DFT results

NpRbCsS$_3$ [C2/c] was studied in r2SCAN+rVV10, where its volume per atom equals 35 A^3/atom.
CaAgNa$_2$Br$_5$ [Cmc2$_1$] was studied in r2SCAN+rVV10, where its volume per atom equals 29 A^3/atom.